Calculations on BaF$_{12}$V$_{2}$ (P1) with rVV10 yield a heat of formation of -3.11 eV/atom. With PET-OMat-S (machine-learned potential), we obtain for GeSY (I4/mmm) a heat of formation of -1.36 eV/atom.